Computed values

With r²SCAN, we obtain for Cs₂ZrTe₃O₁₂ [R3̄m] a ΔE_hull of 0.0 meV per atom, a cohesive energy of the solid of 4.45 eV per atom, a density of 5.56 g/cm3 and an E_form (SOC) of -1.772 eV per atom.